Simulation summary

## AgCu7 in No. 123
DFT (r2SCAN) results
dω_max/dP: 3.6 cm-1/GPa
−d ln ω_max/d ln V: 2.20
minimum Grüneisen coefficient of vibrational modes with wavenumbers of at least 50 cm-1: 2.02
bulk modulus (K): 150 GPa

## Cu2Ga2Se3S in C2
DFT (r2SCAN) results
dω_max/dP: 7.3 cm-1/GPa
−d ln ω_max/d ln V: 1.63
minimum Grüneisen coefficient of vibrational modes with wavenumbers of at least 50 cm-1: -0.9
bulk modulus (K): 73 GPa

## O2Te in No. 15
r²SCAN+rVV10 results
dω_max/dP: 7.1 cm-1/GPa
−d ln ω_max/d ln V: 0.30
minimum Grüneisen coefficient of vibrational modes with wavenumbers of at least 50 cm-1: -0.1
bulk modulus (K): 29 GPa
observed: O2Te (tetragonal, P41212): bulk modulus = 46.75 GPa (298 K, isothermal, Hill average from single-crystal constants, ultrasonic pulse)

## B2 ScZn
DFT (r2SCAN) results
dω_max/dP: 4.4 cm-1/GPa
−d ln ω_max/d ln V: 1.76
minimum Grüneisen coefficient of vibrational modes with wavenumbers of at least 50 cm-1: 1.76
bulk modulus (K): 82 GPa

## sulvanite Cu3NbS4
DFT (r2SCAN) results
dω_max/dP: 1.2 cm-1/GPa
−d ln ω_max/d ln V: 0.12
minimum Grüneisen coefficient of vibrational modes with wavenumbers of at least 50 cm-1: -0.03
bulk modulus (K): 43 GPa